DFT results

Co₅Ni₃ (space group No. 119) / r2SCAN meta-GGA / net magnetic moment μ: 1.40 μ_B/atom